{"formula": "o-HfO2", "sg": "Pca2_1, orthorhombic", "case": "Ti_Hf–Si_Hf pair, charge -3, spin 3/2, about C1 symmetry, nucleus: Hf with 7 O at 2.09 to 2.19 Å, 3.91 Å from the atom with the most spin", "xc": "HSE06", "remark": "a state with opposed spins is lower; the ground state is unsure; the electron may be partly the host's own", "net unpaired spin inside the atomic Voronoi polyhedron [electrons]": 0.009, "atomic d spin population ρd (PAW sphere) [electrons]": 0.008}
{"formula": "hexagonal La2O3", "case": "point defect Mn_La, charge -1, spin 5/2, about C3v symmetry, nucleus: La with 7 O at 2.39 to 2.73 Å, 5.83 Å from the atom with the most spin, mean of 3 alike", "xc": "HSE06", "net unpaired spin inside the atomic Voronoi polyhedron [electrons]": 0.000}
{"formula": "HfZrO4", "sg": "Pc, monoclinic", "case": "point defect Co_Hf, polar orthorhombic phase, Hf and Zr in alternate (001) planes, charge -1, spin 2, about C1 symmetry, nucleus: Hf with 7 O at 2.02 to 2.31 Å, 3.7 Å from the atom with the most spin", "xc": "DD-PBE0 on HSE06 geometries", "net unpaired spin inside the atomic Voronoi polyhedron [electrons]": 0.005}
{"formula": "zinc-blende GaP", "sg": "F-43m, cubic", "case": "point defect Ge_P, charge 0, spin 1/2, about C1 symmetry, nucleus: P with 4 Ga at 2.35 to 2.37 Å, 3.83 Å from the atom with the most spin", "xc": "DD-PBE0 on HSE06 geometries", "remark": "sensitive to the k-mesh", "net unpaired spin inside the atomic Voronoi polyhedron [electrons]": 0.028}
{"formula": "4H-SiC", "case": "point defect Mo_i, 4H polytype, charge +3, spin 3/2, about C3v symmetry, nucleus: Si with 4 C at 1.88 to 1.91 Å, 3.69 Å from the atom with the most spin, mean of 3 alike", "xc": "HSE06", "remark": "the ground state is unsure", "net unpaired spin inside the atomic Voronoi polyhedron [electrons]": 0.011, "s-orbital spin population in the atom's PAW sphere [electrons]": 0.001, "local p-channel spin population (PAW-sphere projection) [electrons]": 0.003, "atomic d spin population ρd (PAW sphere) [electrons]": 0.002}
{"formula": "cubic Y2O3", "sg": "Ia-3, cubic", "case": "point defect Ni_Y, charge 0, spin 1/2, on the Y site with 6 O at a mean 2.28 Å, about Ci symmetry, nucleus: Y with 6 O at 2.20 to 2.35 Å, 4.0 Å from the atom with the most spin, mean of 2 alike", "xc": "PBEsol on HSE06 geometries", "net unpaired spin inside the atomic Voronoi polyhedron [electrons]": 0.004}
{"formula": "alpha-GaN", "case": "Li_i–Mn_Ga pair, charge +1, spin 2, about C1 symmetry, nucleus: Ga with 4 N at 1.93 to 1.96 Å, 3.01 Å from the atom with the most spin", "xc": "DD-PBE0 on HSE06 geometries", "net unpaired spin inside the atomic Voronoi polyhedron [electrons]": 0.009}
{"formula": "diamond cubic Si", "sg": "Fd-3m, cubic", "case": "Mn_i–Au_Si pair, charge -1, spin 5/2, about C3v symmetry, nucleus: Si with 3 Si at 2.33 to 2.39 Å, 1 Au at 2.43 Å and 1 Mn at 2.76 Å, 2.76 Å from the atom with the most spin, mean of 3 alike", "xc": "r2SCAN on HSE06 geometries", "remark": "sensitive to the k-mesh", "net unpaired spin inside the atomic Voronoi polyhedron [electrons]": 0.068}
{"formula": "monoclinic ZrO2", "sg": "P21/c", "case": "La on Zr's site next to a vacancy of O, charge 0, spin 1/2, on the O site with 3 Zr at a mean 2.09 Å, about C1 symmetry, nucleus: Zr with 7 O at 2.04 to 2.29 Å, 3.46 Å from the atom with the most spin", "xc": "r2SCAN on HSE06 geometries", "net unpaired spin inside the atomic Voronoi polyhedron [electrons]": 0.006}
{"formula": "cubic diamond (C)", "case": "Be_C–As_C pair, charge 0, spin 1/2, about C3v symmetry, nucleus: C with 4 C at 1.53 to 1.56 Å, 3.73 Å from the atom with the most spin, mean of 3 alike", "xc": "r2SCAN on HSE06 geometries", "net unpaired spin inside the atomic Voronoi polyhedron [electrons]": 0.027}
{"formula": "HfSiO4", "sg": "I4_1/amd, tetragonal", "case": "Al_Si–Al_Si pair, charge -1, spin 1/2, about Cs symmetry, nucleus: Al with 4 O at 1.70 to 1.81 Å, part of the defect, 1.81 Å from the atom with the most spin", "xc": "PBEsol on HSE06 geometries", "remark": "this charge is never the stable one", "net unpaired spin inside the atomic Voronoi polyhedron [electrons]": -0.005}
{"formula": "cubic GaAs", "case": "V_As–Be_Ga pair, charge +1, spin 1/2, about Cs symmetry, nucleus: Ga with 4 As at 2.45 to 2.47 Å, 4.04 Å from the atom with the most spin", "xc": "HSE06", "remark": "this charge is never the stable one", "net unpaired spin inside the atomic Voronoi polyhedron [electrons]": 0.019, "s-orbital spin population in the atom's PAW sphere [electrons]": 0.004, "local p-channel spin population (PAW-sphere projection) [electrons]": 0.010, "atomic d spin population ρd (PAW sphere) [electrons]": 0.002}
{"formula": "anatase TiO2", "case": "N_O–N_O pair, charge +1, spin 1/2, about Cs symmetry, nucleus: Ti with 4 O at 1.88 to 1.93 Å and 2 N at 1.93 to 2.09 Å, 2.09 Å from the atom with the most spin", "xc": "PBEsol on HSE06 geometries", "remark": "this charge is never the stable one", "net unpaired spin inside the atomic Voronoi polyhedron [electrons]": 0.043}
{"formula": "alpha-Al2O3", "sg": "R-3c", "case": "F on O's site next to F on O's site, charge -1, spin 1/2, about C1 symmetry, nucleus: F with 2 Al at 1.89 to 1.93 Å and 1 F at 2.06 Å, part of the defect, 1.89 Å from the atom with the most spin", "xc": "HSE06", "remark": "this charge is never the stable one", "net unpaired spin inside the atomic Voronoi polyhedron [electrons]": 0.050, "s-orbital spin population in the atom's PAW sphere [electrons]": 0.001, "local p-channel spin population (PAW-sphere projection) [electrons]": 0.020}
{"formula": "wurtzite AlN", "sg": "P63mc", "case": "Be on Al's site next to Ti on Al's site, charge -1, spin 1/2, about Cs symmetry, nucleus: Al with 4 N at 1.88 to 1.90 Å, 2.94 Å from the atom with the most spin, mean of 2 alike", "xc": "DD-PBE0 on HSE06 geometries", "net unpaired spin inside the atomic Voronoi polyhedron [electrons]": 0.005}
{"formula": "α-quartz SiO2", "sg": "P3_221, trigonal", "case": "O_i–Zr_Si pair, charge -1, spin 1/2, about C1 symmetry, nucleus: Si with 4 O at 1.59 to 1.63 Å, 2.92 Å from the atom with the most spin", "xc": "HSE06", "net unpaired spin inside the atomic Voronoi polyhedron [electrons]": 0.000}
{"formula": "rutile SnO2", "case": "In_Sn–F_O pair, charge +1, spin 1/2, about Cs symmetry, nucleus: Sn with 5 O at 2.00 to 2.06 Å and 1 F at 2.17 Å, 3.91 Å from the atom with the most spin", "xc": "DD-PBE0 on HSE06 geometries", "net unpaired spin inside the atomic Voronoi polyhedron [electrons]": 0.000}
{"formula": "diamond-cubic Ge", "case": "H_i–C_Ge pair, at the measured lattice, charge 0, spin 1/2, about C3v symmetry, nucleus: Ge with 4 Ge at 2.43 to 2.45 Å, 3.78 Å from the atom with the most spin, mean of 3 alike", "xc": "r2SCAN on HSE06 geometries", "net unpaired spin inside the atomic Voronoi polyhedron [electrons]": 0.033}